With r2SCAN with HSE06 band edges, we obtain for a magnesium substitutional on scandium (MgSc) in ScAl7N8 (Cm) (an ordered alloy, with the pure elements as reservoirs) (remark: not checked against measurements) a formation energy ΔE_f with the Fermi level at the center of the bandgap of 1.90 eV and a most stable charge state with the Fermi level at midgap of -1 e.
With DFT-HSE06, we obtain for a nickel interstitial defect (Ni_i) in corundum (aluminum oxide) (with the pure elements as reservoirs) (remark: a lower state may be missing; a hybrid suits this metal reservoir poorly; not checked against measurements) a formation energy ΔE_f with the Fermi level at the center of the bandgap of 4.59 eV, a most stable charge state with the Fermi level at midgap of 2 e, a defect formation energy at the valence band maximum (q = +3) of -3.99 eV, a defect formation energy at the valence band maximum (q = +2) of -3.52 eV, a defect formation energy at the valence band maximum (q = +1) of 0.99 eV and a defect formation energy at the valence band maximum (q = 0) of 7.17 eV.
With r2SCAN with HSE06 band edges, we obtain for an indium substitutional on zirconium (InZr) in tetragonal zirconium dioxide (with the pure elements as reservoirs) (remark: not checked against measurements) a formation energy ΔE_f with the Fermi level at the center of the bandgap of 6.22 eV and a most stable charge state with the Fermi level at midgap of -1 e.
With r2SCAN with HSE06 band edges, we obtain for S on O's site in HfZrO4 (Cmmm) (on the 4j site with 2 Hf + 1 Zr neighbours at a mean 2.10 Å, with the pure elements as reservoirs) (remark: not checked against measurements) a formation energy ΔE_f with the Fermi level at the center of the bandgap of 4.71 eV and a most stable charge state with the Fermi level at midgap of 0.00 e.
Calculations on a sulfur substitutional on arsenic (SAs) in AlAs (aluminum arsenide) (with the pure elements as reservoirs) with r2SCAN with HSE06 band edges (remark: not checked against measurements) yield a formation energy ΔE_f with the Fermi level at the center of the bandgap of -0.56 eV and a most stable charge state with the Fermi level at midgap of 1 e.
Calculations on a tungsten interstitial defect (W_i) in InAs (indium arsenide) (with the pure elements as reservoirs) with rev-vdW-DF2 with HSE06 band edges (remark: a lower state may be missing; not checked against measurements) yield a formation energy ΔE_f with the Fermi level at the center of the bandgap of 4.43 eV and a most stable charge state with the Fermi level at midgap of 3 e.
Calculations on a beryllium substitutional on boron (BeB) in c-boron nitride (with the pure elements as reservoirs) with DFT-HSE06 (remark: not checked against measurements) yield a formation energy ΔE_f with the Fermi level at the center of the bandgap of 0.49 eV, a most stable charge state with the Fermi level at midgap of -1 e, a defect formation energy at the valence band maximum (q = 0) of 2.91 eV and a defect formation energy at the valence band maximum (q = -1) of 3.38 eV.
With DFT-HSE06, we obtain for a titanium substitutional on carbon (TiC) in 3C-silicon carbide (F-43m) (with the pure elements as reservoirs) (remark: a hybrid suits this metal reservoir poorly; not checked against measurements) a formation energy ΔE_f with the Fermi level at the center of the bandgap of 5.73 eV, a most stable charge state with the Fermi level at midgap of 2 e, a defect formation energy at the valence band maximum (q = +3) of 3.41 eV and a defect formation energy at the valence band maximum (q = +2) of 3.50 eV.
With r2SCAN+rVV10 with HSE06 band edges, we obtain for a tantalum interstitial defect (Ta_i) in GaSb (gallium antimonide) (with the pure elements as reservoirs) (remark: an unsure finite-size correction; a lower state may be missing; not checked against measurements) a formation energy ΔE_f with the Fermi level at the center of the bandgap of 3.56 eV and a most stable charge state with the Fermi level at midgap of 2 e.
With r2SCAN+rVV10 with HSE06 band edges, we obtain for a tungsten substitutional on tin (WSn) in alpha-tin monoxide (P4/nmm) (with the pure elements as reservoirs) (remark: an unsure finite-size correction; not checked against measurements) a formation energy ΔE_f with the Fermi level at the center of the bandgap of 2.42 eV and a most stable charge state with the Fermi level at midgap of 2 e.
Calculations on a magnesium substitutional on zinc (MgZn) in ZnInGaO4 (indium gallium zinc oxide) (R3m) (with the pure elements as reservoirs) with DFT-HSE06 (remark: not checked against measurements) yield a formation energy ΔE_f with the Fermi level at the center of the bandgap of -2.47 eV, a most stable charge state with the Fermi level at midgap of 0.00 e and a defect formation energy at the valence band maximum (q = 0) of -2.47 eV.
Calculations on a fluorine substitutional on phosphorus (FP) in zinc-blende aluminum phosphide (with the pure elements as reservoirs) with rev-vdW-DF2 with HSE06 band edges (remark: not checked against measurements) yield a formation energy ΔE_f with the Fermi level at the center of the bandgap of -1.17 eV and a most stable charge state with the Fermi level at midgap of 0.00 e.
Calculations on a tungsten interstitial defect (W_i) in monoclinic hafnia (with the pure elements as reservoirs) with rev-vdW-DF2 with HSE06 band edges (remark: a lower state may be missing; not checked against measurements) yield a formation energy ΔE_f with the Fermi level at the center of the bandgap of 5.19 eV and a most stable charge state with the Fermi level at midgap of 2 e.
With DFT-HSE06, we obtain for a silicon substitutional on zirconium (SiZr) in Pb2ZrTiO6 (PZT 50/50) (R3m) (with the pure elements as reservoirs) (remark: a hybrid suits this metal reservoir poorly; not checked against measurements) a formation energy ΔE_f with the Fermi level at the center of the bandgap of 2.49 eV, a most stable charge state with the Fermi level at midgap of 0.00 e and a defect formation energy at the valence band maximum (q = 0) of 2.49 eV.
With DFT-HSE06, we obtain for a fluorine interstitial defect (F_i) in As2Se3 (arsenic selenide) (C2/m) (with the pure elements as reservoirs) (remark: a lower state may be missing; not checked against measurements) a formation energy ΔE_f with the Fermi level at the center of the bandgap of -1.68 eV, a most stable charge state with the Fermi level at midgap of -1 e, a defect formation energy at the valence band maximum (q = +1) of -1.92 eV and a defect formation energy at the valence band maximum (q = -1) of -1.16 eV.
Calculations on a hafnium substitutional on zinc (HfZn) in ZnO (zinc oxide) (with the pure elements as reservoirs) with r2SCAN with HSE06 band edges (remark: not checked against measurements) yield a formation energy ΔE_f with the Fermi level at the center of the bandgap of -5.59 eV and a most stable charge state with the Fermi level at midgap of 2 e.
Calculations on a nitrogen substitutional on selenium (NSe) in 2H-tungsten diselenide (P6_3/mmc) (with the pure elements as reservoirs) with r2SCAN+rVV10 with HSE06 band edges (remark: not checked against measurements) yield a formation energy ΔE_f with the Fermi level at the center of the bandgap of 0.92 eV and a most stable charge state with the Fermi level at midgap of -1 e.
With r2SCAN+rVV10 with HSE06 band edges, we obtain for a copper interstitial defect (Cu_i) in wurtzite cadmium selenide (P6_3mc) (with the pure elements as reservoirs) (remark: a lower state may be missing; not checked against measurements) a formation energy ΔE_f with the Fermi level at the center of the bandgap of 0.67 eV and a most stable charge state with the Fermi level at midgap of 1 e.
Calculations on a substitutional niobium atom (NbC) in cubic diamond (carbon) (with the pure elements as reservoirs) with DFT-HSE06 (remark: a hybrid suits this metal reservoir poorly; not checked against measurements) yield a formation energy ΔE_f with the Fermi level at the center of the bandgap of 13.25 eV, a most stable charge state with the Fermi level at midgap of 0.00 e, a defect formation energy at the valence band maximum (q = +1) of 10.78 eV and a defect formation energy at the valence band maximum (q = 0) of 13.25 eV.
With DFT-HSE06, we obtain for a gadolinium substitutional on silicon (GdSi) in Si2CN4 (silicon carbodiimide nitride) (Aea2) (with the pure elements as reservoirs) (remark: the guest's 4f shell is frozen; not checked against measurements) a formation energy ΔE_f with the Fermi level at the center of the bandgap of 0.47 eV, a most stable charge state with the Fermi level at midgap of -1 e, a defect formation energy at the valence band maximum (q = +3) of 1.43 eV, a defect formation energy at the valence band maximum (q = 0) of 2.51 eV and a defect formation energy at the valence band maximum (q = -1) of 3.38 eV.
Calculations on an arsenic substitutional on oxygen (AsO) in α-quartz silica (with the pure elements as reservoirs) with rev-vdW-DF2 with HSE06 band edges (remark: not converged with the cell's size; not checked against measurements) yield a formation energy ΔE_f with the Fermi level at the center of the bandgap of 6.87 eV and a most stable charge state with the Fermi level at midgap of 0.00 e.
With rev-vdW-DF2 with HSE06 band edges, we obtain for Ga on Hf's site in HfSiO4 (I41/amd) (with the pure elements as reservoirs) (remark: not checked against measurements) a formation energy ΔE_f with the Fermi level at the center of the bandgap of 6.45 eV and a most stable charge state with the Fermi level at midgap of -1 e.
With DFT-HSE06, we obtain for Si on O's site in ceria (CeO2) (Fm-3m) (with the pure elements as reservoirs) (remark: an unsure finite-size correction; not checked against measurements) a formation energy ΔE_f with the Fermi level at the center of the bandgap of -3.52 eV, a most stable charge state with the Fermi level at midgap of 6 e and a defect formation energy at the valence band maximum (q = +6) of -14.40 eV.
Calculations on an oxygen substitutional on nitrogen (ON) in GaN (gallium nitride) (with the pure elements as reservoirs) with DFT-HSE06 (remark: not checked against measurements) yield a formation energy ΔE_f with the Fermi level at the center of the bandgap of -2.46 eV, a most stable charge state with the Fermi level at midgap of 1 e and a defect formation energy at the valence band maximum (q = +1) of -4.07 eV.
With DFT-HSE06, we obtain for an arsenic substitutional on silicon (AsSi) in GeSi3 (P-4m2) (an ordered alloy, on the 2g site with 2 Si + 2 Ge neighbours at a mean 2.38 Å, with the pure elements as reservoirs) (remark: not checked against measurements) a formation energy ΔE_f with the Fermi level at the center of the bandgap of 0.11 eV, a most stable charge state with the Fermi level at midgap of 1 e, a defect formation energy at the valence band maximum (q = +1) of -0.35 eV and a defect formation energy at the valence band maximum (q = 0) of 0.48 eV.
With rev-vdW-DF2 with HSE06 band edges, we obtain for an indium substitutional on lithium (InLi) in LiNbO3-type lithium tantalate (with the pure elements as reservoirs) (remark: not checked against measurements) a formation energy ΔE_f with the Fermi level at the center of the bandgap of 1.42 eV and a most stable charge state with the Fermi level at midgap of 2 e.
With DFT-HSE06, we obtain for a magnesium interstitial defect (Mg_i) in bixbyite indium(III) oxide (with the pure elements as reservoirs) (remark: a lower state may be missing; not checked against measurements) a formation energy ΔE_f with the Fermi level at the center of the bandgap of -2.97 eV, a most stable charge state with the Fermi level at midgap of 2 e and a defect formation energy at the valence band maximum (q = +2) of -5.58 eV.
With DFT-HSE06, we obtain for a germanium substitutional on gallium (GeGa) in α-gallium(III) oxide (R-3c) (with the pure elements as reservoirs) (remark: not checked against measurements) a formation energy ΔE_f with the Fermi level at the center of the bandgap of 0.16 eV, a most stable charge state with the Fermi level at midgap of 1 e and a defect formation energy at the valence band maximum (q = +1) of -2.15 eV.
Calculations on a barium substitutional on indium (BaIn) in InP (indium phosphide) (with the pure elements as reservoirs) with DFT-HSE06 (remark: not checked against measurements) yield a formation energy ΔE_f with the Fermi level at the center of the bandgap of 1.14 eV, a most stable charge state with the Fermi level at midgap of -1 e, a defect formation energy at the valence band maximum (q = 0) of 1.25 eV and a defect formation energy at the valence band maximum (q = -1) of 1.84 eV.
With rev-vdW-DF2 with HSE06 band edges, we obtain for a gallium substitutional on cadmium (GaCd) in wurtzite cadmium sulphide (with the pure elements as reservoirs) (remark: not checked against measurements) a formation energy ΔE_f with the Fermi level at the center of the bandgap of -0.52 eV and a most stable charge state with the Fermi level at midgap of 1 e.
Calculations on an antimony substitutional on aluminum (SbAl) in Al7BN8 (Cm) (an ordered alloy, on the 4b site with 4 N neighbours at a mean 1.90 Å, with the pure elements as reservoirs) with rev-vdW-DF2 with HSE06 band edges (remark: not checked against measurements) yield a formation energy ΔE_f with the Fermi level at the center of the bandgap of 6.06 eV and a most stable charge state with the Fermi level at midgap of 2 e.
With rev-vdW-DF2 with HSE06 band edges, we obtain for a germanium substitutional on arsenic (GeAs) in GaAs (gallium arsenide) (with the pure elements as reservoirs) (remark: not checked against measurements) a formation energy ΔE_f with the Fermi level at the center of the bandgap of 0.91 eV and a most stable charge state with the Fermi level at midgap of -1 e.